{"formula": "F6 Fr2 Tc1", "sg": "P-3m1", "xc": "r²SCAN shifted to the HSE06 gap", "ordinary index n_o at 589 nm (E ⊥ c)": 1.61, "index of refraction along c at a wavelength of 589 nm": 1.59}
{"formula": "MoCrGaC", "sg": "P-6m2", "xc": "r²SCAN", "occupation n_4p per Ga atom": 2.1, "centroid of the occupied Ga 4p PDOS (E_F = 0) [eV]": -3.63, "occupation n_2p per C atom": 3.2, "centroid of the occupied C 2p PDOS (E_F = 0) [eV]": -5.11}
{"formula": "K1 S4 Si1 Yb1", "sg": "P21", "xc": "r²SCAN", "magnetic moment [μB/atom]": 0.0}
{"formula": "Fe1 Pt1 Rh2", "sg": "P4/mmm", "xc": "r²SCAN", "modulus of elasticity in shear [GPa]": 126, "modulus of elasticity in tension [GPa]": 324, "Poisson's ratio ν": 0.28, "ρ [g cm⁻³]": 13.7, "modulus of hydrostatic compression [GPa]": 248, "universal elastic anisotropy index": 0.59}
{"formula": "Ca1 Cu1 Mg1", "sg": "Cmcm", "xc": "r²SCAN", "spectral extent of optical hyperbolicity [eV]": 0.00, "average interband dielectric loss factor ε″ over the 800–2500 nm band": 34}
{"formula": "CuInSe2 (copper indium selenide)", "sg": "P3m1", "xc": "r²SCAN+rVV10", "occupation n_3d per Cu atom": 9.8, "centroid of the occupied Cu 3d PDOS (E_F = 0) [eV]": -2.27, "occupation n_5s per In atom": 1.1, "centroid of the occupied In 5s PDOS (E_F = 0) [eV]": -7.28, "occupation n_5p per In atom": 1.6, "occupation n_4p per Se atom": 4.6}
{"formula": "NaTl3F6", "sg": "Fm-3m", "xc": "r²SCAN", "minimum thallium–fluorine bond distance d_min [Å]": 2.16, "minimum sodium–fluorine bond distance d_min [Å]": 2.23}
{"formula": "Pu4 S8 Sr1", "sg": "C2/m", "xc": "r²SCAN+rVV10", "occupation n_6d per Pu atom": 2.1, "occupation n_5f per Pu atom": 5.1, "centroid of the occupied Pu 5f PDOS (E_F = 0) [eV]": -1.49, "occupation n_3p per S atom": 4.5, "centroid of the occupied S 3p PDOS (E_F = 0) [eV]": -2.78}